Computed values

- the reaction BH3* → BH2* + H* on Mo(110) precovered with 23.2 B per nm², 1.12 nm² cell: harmonic transition-state theory on rev-vdW-DF2 (remark: this method missed its lab check on clean surfaces' barriers) log10 of the forward rate constant in s⁻¹ at 200 °C 12.5, log10 of the forward rate constant in s⁻¹ at 300 °C 12.6, log10 of the forward rate constant in s⁻¹ at 400 °C 12.7, reactive sticking coefficient at 300 °C (log10) 0.0
- reaction Ru(EtCp)(dmpd)* → Ru(dmpd)* + (EtCp)* on Ru(0001) precovered with 7.5 O per nm², 1.59 nm² cell, dmpd: 2,4-dimethylpentadienyl: harmonic transition-state theory on r2SCAN+rVV10//rev-vdW-DF2 (remark: the same calculation in rev-vdW-DF2 missed its lab check on clean surfaces' barriers; DFT didn't follow the whole path; may be too fast, as any rise to the separated fragments isn't counted) log10 of the forward rate constant in s⁻¹ at 200 °C -3.1, log10 of the forward rate constant in s⁻¹ at 300 °C -0.2, log10 of the forward rate constant in s⁻¹ at 400 °C 1.8